According to RPBE, Ge diffusion in bulk Ru (remark: the same calculation in r2SCAN missed its lab check) has an energy of Ge in the substitutional position above its ground-state configuration there of 0.00 eV and an energy of substitutional Ge paired with an Ru-site vacancy, relative to the lowest-energy Ge state there of 2.25 eV.